[hybrid DFT (HSE06)] LuAgMo2O8 in P-3m1: calculated minimum direct band gap = 5.082 eV; vs expt.: LuAgMo2O8 (scheelite-type, I41/a): band gap = 3.08 eV
[DFT-PBEsol] Cs4Ag2AsP in Amm2: cell volume per atom = 34.3 Å3/atom
[HSE12] Cs2KSnOF5 in No. 107: calculated minimum direct band gap = 5.216 eV
[DFT (r2SCAN)] NaUO3 in No. 221: total magnetic moment per atom = 0.20 μ_B/atom
[DFT-PBEsol] Be5Fe in No. 216, +1.5% uniaxial strain along [001]: cell volume per atom = 8.2 Å3/atom
[MACE-MPA-0 (machine-learned potential)] InGaZnO4 in No. 160: cell volume per atom = 12.2 Å3/atom
[hybrid DFT (HSE06)] LuF3 in No. 194: calculated minimum direct band gap = 10.08 eV
[PET-OMat-S (machine-learned potential)] SrCaIrPtSn4 in No. 38, +1% biaxial strain in the (001) plane: cell volume per atom = 24.6 Å3/atom
[SevenNet-l3i5 (machine-learned potential)] ScTiNi in No. 62 (remark: doubtful: it relaxed to a cell whose proportions differ from the given one's by over 8%): ΔHf = -0.38 eV atom⁻¹
[DFT-PBEsol] CoPtCuAl6 in No. 99: cell volume per atom = 15.9 Å3/atom
[DFT (r2SCAN)] TiSi2-type RuAl2, -2% biaxial strain in the (001) plane: cell volume per atom = 13.3 Å3/atom
[SG4] SrTlAlSe4 in P4/nbm: cell volume per atom = 28.4 Å3/atom
[r²SCANh] Mo3Se4Te2 in No. 156, at 3 GPa: calculated electronic band gap = 0.97 eV
[DFT (r2SCAN)] NbAlF3 in No. 221, on the lattice of NbGaF3: electronic density of states near the Fermi level (within about 0.2 eV) = 1.278 states/eV per atom
[GLLB-SC] wurtzite-stannite MgCu2SiS4, +1.5% biaxial strain in the (100) plane: directional harmonic mean hole mass ⟨1/mh*⟩⁻¹ = 0.913 m_e
[DFT (r2SCAN)] Y5SeP4 in R-3m: electronic density of states near the Fermi level (within about 0.2 eV) = 0.192 states/eV per atom
[DFT-PBEsol] Cs4RbCuSb2 in No. 166, +2% uniaxial strain along [1-100], other dimensions held (remark: doubtful): directional harmonic mean hole mass ⟨1/mh*⟩⁻¹ = 0.845 m_e
[MACE-MPA-0 (machine-learned potential)] Ni4FeAl5 in No. 123: bulk modulus B0 = 172 GPa
[DFT-PBEsol] TaNb3Pt8 in No. 71: electronic density of states near the Fermi level (within about 0.4 eV) = 0.458 states/eV per atom
[PBEsol+D3(BJ)] CGa4Cl6O in No. 160, at 1 GPa: calculated minimum direct band gap = 2.620 eV
[TPSS] Ti2NbB4 in No. 71 (remark: doubtful: it includes the strain energy of another functional's geometry): ΔHf = -0.95 eV atom⁻¹
[PET-OMat-S (machine-learned potential)] Ba2PtNi3 in No. 166, +1% uniaxial strain along [0001]: total energy per atom referenced to zero strain = 0.534 meV/atom, uniaxial tensile stress (negative in compression) = 0.882 GPa
[DFT-PBEsol] Fe4NiAl2 in No. 166, at 2 GPa: total magnetic moment per atom = 1.13 μ_B/atom
[r²SCAN+SOC] Cs2NaZnF6 in No. 225, +1% biaxial strain in the (111) plane: cell volume per atom = 16.7 Å3/atom